formula  space group  system  functional  result
CsLiSnSe2  C2/m  119Sn Mössbauer spectrum  r2SCAN+rVV10  isomer shift against CaSnO3 or SnO2 (Sn) 2.93 mm/s; quadrupole splitting (Sn) 1.65 mm/s; field gradient Vzz (Sn) -19.9 ×10²¹ V/m²; field gradient's asymmetry (Sn) 0.07
Ga4Ir2LaRh  No. 166  -  r2SCAN  electrons per atom (filled shells, La 5d) 2.1; band centre from the Fermi level (filled shells, La 5d) -2.12 eV; electrons per atom (filled shells, La 4f) 0.1; band centre from the Fermi level (filled shells, La 4f) -1.54 eV; electrons per atom (filled shells, Rh 4d) 8.4; band centre from the Fermi level (filled shells, Rh 4d) -2.90 eV
I8Na3PuTl3  No. 166  -  r2SCAN+U  net moment 0.4 μB per atom
BaAgScSe2S  Cmcm  -  r2SCAN  gap slope with pressure -27.7 meV/GPa; calculated gap slope with log volume 1.50 eV; calculated least direct gap slope with log volume 0.96 eV; hydrostatic bulk modulus 54.3 GPa
As4Ba2Cu3  No. 72  -  r2SCAN  mean Bader basin volume (Ba) 26.0 Å³; mean Bader basin volume (Cu) 14.6 Å³; mean Bader basin volume (As) 26.0 Å³
GeNi3Zn2  No. 65  -  r2SCAN  interband ε2 (0.5 eV) 48; interband ε2 (0.75 eV) 18; interband ε2 (1 eV) 11; interband ε2 (1.25 eV) 11; interband ε2 (1.5 eV) 11; interband ε2 (2 eV) 11
CrF8H2Na2  No. 12  -  r2SCAN+U  Curie Weiss temperature 0.56 K
Co3Ni2  No. 166  -  r2SCAN  interband ε2 (0.5 eV) 89; interband ε2 (0.75 eV) 49; interband ε2 (1 eV) 31; interband ε2 (1.25 eV) 26; interband ε2 (1.5 eV) 24; interband ε2 (2 eV) 21
Rh3Si  No. 62  -  r2SCAN  resistivity times mean free path along worst axis 20.6 ×10⁻¹⁶ Ω m²
NpPt6B2  P6/mmm  -  r2SCAN  states at Fermi level with spin-orbit coupling 0.39 per eV per atom
CuNpO6Sr2  No. 12  -  r2SCAN  sizes of spin moments (with spin-orbit coupling, Cu) 0.62 μB; sizes of spin moments (with spin-orbit coupling, Np) 1.00 μB
NaNi3O6  No. 12  -  r2SCAN+U  mean Bader charge (Na) 0.90 e; mean Bader charge (Ni) 1.51 e; mean Bader charge (O) -0.91 e